r2SCAN+rVV10 predicts that the reaction Ge-Se + HCl → Ge-Cl + H-Se of one molecule with one Ge-Se bond in amorphous GeSe2 (at one 2.5 Å bond picked for a low transition state, with the attacked Ge bonded to 3 Se, and the leaving Se to 2 Ge at an angle of 93° to the bond) (remark: barely checked against measurements; a learned potential made the glass; probably about 0.2 eV too low, to judge by coupled cluster on molecules) has a saddle-point energy (isolated molecule + pristine glass taken as zero) of 0.25 eV and a barrier to reaction from the molecule's energetically most favourable state beside the bond of 0.67 eV.
HSE06-D3(BJ)//r2SCAN+rVV10 predicts that the ligand transfer F* + AlCl(CH3)2 → CH3* + AlFCl(CH3), which hands CH3 to a top In atom (originally bonded to 3 O and 3 F; already with 2 CH3 in place of as many F; already 2.7 Å from its original site) on fluorinated bixbyite In2O3(111), with 3.4 F per nm² (1.78 nm² cell) (remark: r2SCAN+rVV10 missed its lab check on barriers; the barrier may be largely the molecule's release from another site) has a TS energy relative to separated reactants of -1.04 eV.
r2SCAN+rVV10 gives the reaction Si-H + HCl → Si-Cl + H2 of one molecule with one Si-H bond in Si-rich hydrogenated amorphous silicon nitride (a-SiN:H, 13 at.% H, Si52N56H16 supercell) (attacked Si[1H, 2N, 1Si] on a typical 1.48 Å bond, leaving H[1Si]) (remark: barely checked against measurements; the glass is a bond-switching model; probably about 0.2 eV too low, to judge by coupled cluster on molecules; the highest of 2 saddles; a higher saddle may lie on the way) a saddle-point energy (isolated molecule + pristine glass taken as zero) of 1.46 eV and a barrier to reaction from the molecule's energetically most favourable state beside the bond of 1.01 eV.
rev-vdW-DF2 on r2SCAN+rVV10 geometries gives the reaction Si-CH3 + HBr → Si-Br + CH4 of one molecule with one Si-CH3 bond in hydrogenated a-SiC containing 42 atom % H (Si40C44H60 supercell) (lowest obtained in a survey of bonds of the same type) (remark: barely checked against measurements; the glass is a bond-switching model; probably about 0.2 eV too low, to judge by coupled cluster on molecules; a higher saddle may lie on the way) a saddle-point energy (isolated molecule + pristine glass taken as zero) of 0.77 eV.